Calculations on the 11 O atoms (those within 4 Å of the defect) at an O vacancy (charge +2; the missing O was bonded to 1 Ga and 3 Zn; nearest metals Ga at 2.0 Å, Zn at 2.1 Å, Zn at 2.6 Å, Zn at 2.7 Å and Ga at 3.2 Å) in non-crystalline Ga-Zn oxide of metal composition Ga:Zn = 1:5 with DFT (r2SCAN) (remark: not checked against measurements; a learned potential made the glass; without the cell's charged background, about 0.2 eV higher per unit of positive charge) yield an average O 1s XPS binding-energy shift (initial-state approximation, referenced to the same atoms without the defect) of 0.26 eV.

With optB88-vdW//rev-vdW-DF2, we obtain for Ta(CH₃)₃Cl₂* → Ta(CH₃)₂Cl₂* + CH₃* on TaSi₂(101̄2) with Si termination and a N(CH₃)₂ precoverage of 3.9 per nm² (1.53 nm² cell) (remark: the same calculation in rev-vdW-DF2 missed its lab check on clean surfaces' barriers; the layer rearranges into a higher form than its reference, and a lower one may exist; getting through the layer probably has a higher barrier) an E_TS − E_IS, with the adsorbed reactant as initial state of 2.50 eV and an apparent activation barrier, referenced to the gas-phase reactant of 1.83 eV.

With optB88-vdW//rev-vdW-DF2, we obtain for the reaction RhO(hfac)* → Rh(hfac)* + O* on the rhodium (100) surface (hfac: hexafluoroacetylacetonate) (remark: the same calculation in rev-vdW-DF2 missed its lab check) an E_TS − E_IS, with the adsorbed reactant as initial state of 0.50 eV.

Calculations on a threefold-coordinated O with a dangling bond (bonded to three Hf) near the a-HfO₂/monolayer-WS₂ interface (1.5 Å into the amorphous HfO2 from interface 2) with HSE06+D3(BJ) (remark: one site in one model; one charge is only metastable; this method missed its lab check) yield a 1D configuration coordinate offset ΔQ, charge states 0/-1 of 4.2 amu^½ Å.

Calculations on a surface Al atom (bonded to 3 N and F; 1.8 Å below the adsorbate-free surface's top heavy atom) beside intact adsorbed acetic acid on AlN(0001), with three F for every four top Al atoms (coverage 1.00 per nm²) with PBEsol ΔSCF on r2SCAN+rVV10 geometries (remark: its lab check passed, but had no case like this; the slab has an unscreened polarization field; the slab's own field lowers the top's lines by roughly 0.55 eV against the substrate's; a bond of the surface opens) yield an Al 2p3/2 core-level shift with respect to the substrate line of 0.84 eV.

Calculations on the band of the antisymmetric Ga-N stretch of NH bonded to three Ga (2 modes per cell) at the reacting site after the step H2O(g) → OH* + H* (at two bonded surface atoms (bare Ga and bare N)) on clean GaN(10-10) (1.3 nm² cell) with DFT-PBEsol (remark: not checked against measurements; the product may have lower forms; less sure, as it couples to atoms that were held) yield an I_IR per cell (E ⊥ surface) of 0.4 km/mol.

Calculations on a C atom (in C2H6N; bonded to 3 H and N; one of 2 alike) of the adsorbed product of the step Hf(NMe2)4 → Hf(NMe2)3* + NMe2* on bare monoclinic HfO2(-111) (coverage 0.76 per nm²) with r2SCAN ΔSCF on r2SCAN+rVV10 geometries (remark: not checked against measurements; the product may have lower forms) yield a C 1s CLS referenced to C bonded to 3 H and N in free Hf(NMe2)4, average of 8 like atoms of -1.04 eV, an initial-state effect on the C 1s CLBE shift, referenced to C bonded to 3 H and N in Hf(NMe2)4 vapor, mean over 8 such atoms of 0.05 eV and a final-state effect on the carbon 1s binding-energy shift relative to carbon bonded to 3 H and N in gas-phase Hf(NMe2)4, averaged over 8 such sites of -1.09 eV.

Calculations on a Si vacancy with added 2 H near the interface of amorphous SiO2 on amorphous InGaZnO4 (1.8 Å into the amorphous SiO2 from interface 1) with DFT (r2SCAN) (remark: one site in one model; includes a wider rearrangement of the stack; an unsure charge correction; not checked against measurements) yield a total energy gain from adding 2 free H atoms, charge state -2 throughout of 9.33 eV and a binding energy of 2 H relative to free atoms (positive = bound), with the Fermi level at the conduction band minimum of amorphous InGaZnO₄ of 9.12 eV.

With HSE06 on r2SCAN geometries, we obtain for an In atom (bonded to 6 O; 3.38 Å from the defect) at an O vacancy (charge +2; the missing O was bonded to 1 In, 1 Ga and 1 Zn; nearest metals Ga at 1.9 Å, Zn at 2.1 Å, In at 3.0 Å, In at 3.1 Å and In at 3.4 Å) in amorphous InGaZnO_x (In/Ga/Zn molar ratio 1/2/1) (remark: such values missed their lab check, which had only other elements; a learned potential made the glass; the structure isn't a minimum in HSE06; includes a lasting rearrangement of the glass) a ¹¹⁵In C_Q of 271 MHz.

With PBEsol on HSE06 geometries, we obtain for the vacancy–yttrium complex (V_O–Y_Zr) in HfZrO₄ (HZO) (#7) (polar orthorhombic phase, Hf and Zr in alternate (001) planes, charge 0, spin 1/2, on the O site with 1 Hf and 2 Zr at a mean 2.11 Å, about C1 symmetry, nucleus: O with 2 Hf at 2.04 to 2.13 Å and 1 Zr at 2.17 Å, 2.13 Å from the atom with the most spin) a ¹⁷O Fermi contact term of -7.30 MHz, an electron–nuclear dipolar coupling constant T for ¹⁷O (A∥ = A_iso + 2T) of -1.65 MHz, a ¹⁷O quadrupolar coupling constant C_Q of 2.01 MHz and a ∫(ρ↑ − ρ↓) dV over the atom's Voronoi cell of 0.034 electrons.

Calculations on Be on B's site next to N on B's site in h-BN (P63/mmc) (at the measured lattice, charge -1, atom: N with 2 B at 1.40 Å and 1 Be at 1.54 Å, 1.5 Å from the defect) with HSE06 ΔSCF on r2SCAN geometries (remark: such values missed their lab check) yield a change in nitrogen 1s binding energy from its perfect-crystal value of -2.48 eV.

With DFT (r2SCAN), we obtain for an O vacancy near the interface in HfO₂/SiO₂/Si(110) (1.2 Å into the amorphous SiO2 from interface 1, the upper (110) face of Si against SiO2, at a site bonded to 2 Si) (remark: one site in one model; shallow levels aren't counted; the defect moves or rebonds away from this site) a charge state stable for all Fermi levels in the Si band gap of 0.00 e.